Computed values

orthorhombic TiNiSi (space group Pnma), +3.6% shear strain between [010] and [001]; TASK; D(E) averaged from about 0.4 eV below to about 0.4 eV above E_F: 0.426 states/eV per atom
Si5C (space group P2/m), -1.5% (001) biaxial strain; GFN1-xTB (tight binding); D(E) averaged from about 0.4 eV below to about 0.4 eV above E_F: 0.171 states/eV per atom; E(ε) − E(0): 5.560 meV/atom; avg. in-plane stress (+ = tension): -3.301 GPa
FeSi5 (space group I4/mcm), -2% (001) biaxial strain; DFT-PBEsol; D(E) averaged from about 0.4 eV below to about 0.4 eV above E_F: 0.499 states/eV per atom; E(ε) − E(0): 11.04 meV/atom; avg. in-plane stress (+ = tension): -7.012 GPa
BaMgAu2Zn (space group F222), F222 site ordering; DFT (r2SCAN); D(E) averaged from about 0.4 eV below to about 0.4 eV above E_F: 0.447 states/eV per atom; relative energy vs. I-4m2 ordering: 2.206 meV/atom
CoRuNi2Cu8 (space group I4/mmm); DFT (r2SCAN); D(E) averaged from about 0.4 eV below to about 0.4 eV above E_F: 0.696 states/eV per atom; spin polarisation of the electronic states near the Fermi level: -11.54 %; G_VRH: 58.30 GPa; isotropic Young's modulus in the Voigt–Reuss–Hill (VRH) scheme: 158.2 GPa; elastic constant C11: 211.0 GPa; elastic constant C12: 176.7 GPa
Fe5GaAl2 (space group I4/mmm); DFT (r2SCAN) (remark: doubtful: it relaxed to a cell whose proportions differ from the given one's by over 8%); D(E) averaged from about 0.4 eV below to about 0.4 eV above E_F: 0.655 states/eV per atom; spin polarisation of the electronic states near the Fermi level: -43.56 %; highest spin magnetic moment among all atomic sites: 2.726 μ_B
PuB2C (space group R-3m), +1.5% biaxial strain in the (10-10) plane; DFT (r2SCAN); D(E) averaged from about 0.4 eV below to about 0.4 eV above E_F: 0.626 states/eV per atom; spin polarisation of the electronic states near the Fermi level: 65.97 %; highest spin magnetic moment among all atomic sites: 4.394 μ_B
Ni5CuIn9 (space group P31m); DFT-PBEsol; D(E) averaged from about 0.4 eV below to about 0.4 eV above E_F: 0.302 states/eV per atom; G_VRH: 53.38 GPa; isotropic Young's modulus in the Voigt–Reuss–Hill (VRH) scheme: 137.3 GPa; elastic constant C11: 168.7 GPa; elastic constant C12: 86.33 GPa; elastic constant C13: 59.65 GPa